{"formula": "Sn₆S₅Se", "sg": "P3̄m1, no. 164", "xc": "HSE03", "calculated energy gap [eV]": 0.0}
{"formula": "Pd₂AuSn₂", "sg": "P3̄m1, no. 164", "xc": "HSE06", "calculated energy gap [eV]": 0.0}
{"formula": "Ba₂CaAl", "sg": "P4/mmm, no. 123", "xc": "HISS+SOC", "calculated energy gap [eV]": 0.0}
{"formula": "Ti₈Zn₃Pt", "sg": "C2/m, no. 12", "xc": "PBEsol", "calculated energy gap [eV]": 0.0}